* tetragonal barium metatitanate, Pd replacing Ti (PdTi): r2SCAN (remark: the perfect host is probably unstable at 0 K; the spin is unsure; a lower state may be missing) no. of unpaired e⁻ (charge -3) 1, on-site magnetic moment of Pd in the -3 charge state, integrated over the PAW sphere 0.77 μ_B
* MgZnSe<sub>2</sub> (P-4m2, no. 115), Sn replacing Se (SnSe), an ordered alloy: r²SCAN+rVV10 (remark: the spin is unsure) no. of unpaired e⁻ (charge +3) 1, no. of unpaired e⁻ (charge +1) 1, no. of unpaired e⁻ (charge -1) 1
* InAl<sub>3</sub>P<sub>4</sub> (P-43m, no. 215), vanadium replacing In, an ordered alloy: r2SCAN no. of unpaired e⁻ (charge +1) 1, no. of unpaired e⁻ (charge 0) 2, no. of unpaired e⁻ (charge -1) 3, on-site magnetic moment of V in the +1 charge state, integrated over the PAW sphere 1.16 μ_B, on-site magnetic moment of V in the 0 charge state, integrated over the PAW sphere 1.88 μ_B, on-site magnetic moment of V in the -1 charge state, integrated over the PAW sphere 2.33 μ_B
* HfZrO4 (P-1), W on Hf's site, an ordered alloy: r2SCAN (remark: the spin is unsure) no. of unpaired e⁻ (charge -4) 0.0
* 3R-moly disulfide, Bi replacing S (BiS), on the 3a site with 3 Mo neighbours at a mean 2.40 Å: r²SCAN+rVV10 no. of unpaired e⁻ (charge 0) 1, no. of unpaired e⁻ (charge -1) 0.0, on-site magnetic moment of Bi in the 0 charge state, integrated over the PAW sphere 0.17 μ_B
* BiSbTe<sub>3</sub> (P2/m, no. 10), Ni interstitial (Ni<sub>i</sub>), an ordered alloy: r²SCAN+rVV10 (remark: a lower state may be missing) no. of unpaired e⁻ (charge +2) 2, no. of unpaired e⁻ (charge 0) 0.0, on-site magnetic moment of Ni in the +2 charge state, integrated over the PAW sphere 1.12 μ_B
* Zn4SeS3 (P-43m), Pt on Zn's site, an ordered alloy: r2SCAN (remark: the spin is unsure) no. of unpaired e⁻ (charge 0) 2, no. of unpaired e⁻ (charge -1) 1, no. of unpaired e⁻ (charge -2) 0.0, on-site magnetic moment of Pt in the 0 charge state, integrated over the PAW sphere 0.95 μ_B, on-site magnetic moment of Pt in the -1 charge state, integrated over the PAW sphere 0.50 μ_B
* Al8SbAs7 (F-43m), interstitial Ti, an ordered alloy: r2SCAN (remark: the spin is unsure; a lower state may be missing) no. of unpaired e⁻ (charge +2) 2, no. of unpaired e⁻ (charge +1) 3, on-site magnetic moment of Ti in the +2 charge state, integrated over the PAW sphere 1.45 μ_B, on-site magnetic moment of Ti in the +1 charge state, integrated over the PAW sphere 1.85 μ_B
* Si2CN4 (Aea2), interstitial Ta: r2SCAN (remark: the spin is unsure; a lower state may be missing) no. of unpaired e⁻ (charge -3) 0.0, on-site magnetic moment of Ta in the +4 charge state, integrated over the PAW sphere 0.59 μ_B, on-site magnetic moment of Ta in the +2 charge state, integrated over the PAW sphere 0.67 μ_B
* MgZn3Se4 (P-43m), Nb on Mg's site, an ordered alloy: r2SCAN (remark: the spin is unsure) no. of unpaired e⁻ (charge +3) 0.0, no. of unpaired e⁻ (charge +2) 1, no. of unpaired e⁻ (charge +1) 2, no. of unpaired e⁻ (charge 0) 3, on-site magnetic moment of Nb in the +2 charge state, integrated over the PAW sphere 0.76 μ_B, on-site magnetic moment of Nb in the +1 charge state, integrated over the PAW sphere 1.43 μ_B
* Ga<sub>3</sub>AlP<sub>4</sub> (P-43m, no. 215), Ba replacing Al (BaAl), an ordered alloy: r2SCAN (remark: the spin is unsure) no. of unpaired e⁻ (charge 0) 1, no. of unpaired e⁻ (charge -1) 0.0, on-site magnetic moment of Ba in the 0 charge state, integrated over the PAW sphere 0.04 μ_B
* rock salt lead monoselenide, Ti interstitial (Ti<sub>i</sub>): r²SCAN+rVV10 (remark: the spin is unsure; a lower state may be missing) no. of unpaired e⁻ (charge +4) 0.0, no. of unpaired e⁻ (charge +3) 1, no. of unpaired e⁻ (charge +2) 2, on-site magnetic moment of Ti in the +3 charge state, integrated over the PAW sphere 0.87 μ_B, on-site magnetic moment of Ti in the +2 charge state, integrated over the PAW sphere 1.11 μ_B
* MgZn<sub>7</sub>Se<sub>8</sub> (F-43m, no. 216), As replacing Zn (AsZn), an ordered alloy, on the 4b site with 4 Se neighbours at a mean 2.47 Å: r2SCAN no. of unpaired e⁻ (charge +2) 1, no. of unpaired e⁻ (charge +1) 0.0, no. of unpaired e⁻ (charge 0) 1, no. of unpaired e⁻ (charge -1) 0.0, on-site magnetic moment of As in the +2 charge state, integrated over the PAW sphere 0.07 μ_B, on-site magnetic moment of As in the 0 charge state, integrated over the PAW sphere 0.35 μ_B
* Al<sub>7</sub>BN<sub>8</sub> (Cm, no. 8), Re replacing B (ReB), an ordered alloy: r2SCAN (remark: the spin is unsure) no. of unpaired e⁻ (charge +4) 0.0, no. of unpaired e⁻ (charge +3) 1, no. of unpaired e⁻ (charge +2) 2, no. of unpaired e⁻ (charge +1) 1, no. of unpaired e⁻ (charge 0) 0.0, no. of unpaired e⁻ (charge -2) 2
* cubic SrTiO3 (Pm-3m), Co on Sr's site: r2SCAN no. of unpaired e⁻ (charge +3) 2, no. of unpaired e⁻ (charge 0) 3, no. of unpaired e⁻ (charge -1) 2, on-site magnetic moment of Co in the +3 charge state, integrated over the PAW sphere 1.31 μ_B, on-site magnetic moment of Co in the 0 charge state, integrated over the PAW sphere 2.63 μ_B, on-site magnetic moment of Co in the -1 charge state, integrated over the PAW sphere 2.08 μ_B
* luzonite Ga<sub>3</sub>AlAs<sub>4</sub>, vanadium replacing Ga, an ordered alloy: r2SCAN no. of unpaired e⁻ (charge 0) 2, no. of unpaired e⁻ (charge -1) 3, on-site magnetic moment of V in the 0 charge state, integrated over the PAW sphere 1.95 μ_B, on-site magnetic moment of V in the -1 charge state, integrated over the PAW sphere 2.39 μ_B